Crystal; Space group; Case; Method; Remark; Result
Re4Ta5V; P4/mmm, tetragonal; spin-orbit: if heavy; the Boltzmann equation for a metal (on r²SCAN's electron-phonon coupling, with PBEsol's spin-orbit correction); -; "phonon-limited resistivity at 300 K in r2SCAN, with any correction for spin-orbit coupling 4.70 μΩ cm; phonon-limited resistivity at 300 K along the best direction 3.93 μΩ cm; ratio of the highest to the lowest resistivity by direction 1.97; mean free path of electrons at 300 K in r2SCAN, with any correction for spin-orbit coupling 38.3 nm; Drude lifetime of the electrons at 300 K in r2SCAN, with any correction for spin-orbit coupling 46.4 fs; resistivity at 300 K of a square wire 8 nm wide in r2SCAN, with any correction for spin-orbit coupling 23.6 μΩ cm"
HfN5Sc3Ti; R3m, rhombohedral; -; DFT-r2SCAN; -; bulk modulus 238 GPa
Pt2TiO6; Pnnm; temperature: 300; Boltzmann equation in PET-MAD, on a structure that the potential relaxed and DFT didn't; -; "share of the lattice thermal conductivity that is tunnelling between modes at 300 K by the Boltzmann equation in a learned potential 2.64 %; share of the heat-carrying phonons' scattering that is by four-phonon collisions at 300 K by the Boltzmann equation in a learned potential 6.7 %; free path beyond which half of the heat is carried at 300 K by the Boltzmann equation in a learned potential 66.2 nm; lattice thermal conductivity along a at 300 K by the Boltzmann equation in a learned potential 13.19 W/(m K); lattice thermal conductivity along b at 300 K by the Boltzmann equation in a learned potential 16.50 W/(m K); lattice thermal conductivity along c at 300 K by the Boltzmann equation in a learned potential 35.87 W/(m K)"
marcasite FeTe2; Pnnm, orthorhombic; temperature: 300, carriers: electrons, doping: 19; DFT-r2SCAN; -; "mobility of electrons at 300 K by AMSET along the second-best axis 56 cm²/(V s); share of polar phonons in the pure crystal's scattering of electrons at 300 K 93 %; rate at which polar phonons scatter electrons in the pure crystal at 300 K 19.1 per ps; mobility with 10¹⁹ electrons per cm³ at 300 K by AMSET 36 cm²/(V s); conductivity with 10¹⁹ electrons per cm³ at 300 K by AMSET 57 S/cm; peak power factor with electrons at 300 K by AMSET along the best axis 35.2 μW/(cm K²)"
F10Mn2O2Rb6Zr; I4/mmm, tetragonal; -; r²SCAN+U+rVV10; -; volume 17 Å³ per atom
Ir2O4Sr (10-2) surface; P2_1/m, monoclinic; -; DFT-r2SCAN; -; surface energy 1.0 J/m²
zincblende MgSe; -; temperature: 300; DFT-HSE06; -; lattice thermal conductivity along c at 300 K by the Boltzmann equation in HSE06 25.49 W/(m K)
BaCu3O4; Cmmm, orthorhombic; -; r²SCAN+U; without scattering by spins; "lattice thermal conductivity along a at 300 K by the Boltzmann equation in r2SCAN+U 7.08 W/(m K); lattice thermal conductivity along b at 300 K by the Boltzmann equation in r2SCAN+U 6.74 W/(m K); lattice thermal conductivity along c at 300 K by the Boltzmann equation in r2SCAN+U 2.83 W/(m K); lattice thermal conductivity in its best direction at 300 K by the Boltzmann equation in r2SCAN+U 7.08 W/(m K); mean lattice thermal conductivity with one isotope of each element at 300 K by the Boltzmann equation in r2SCAN+U 5.58 W/(m K)"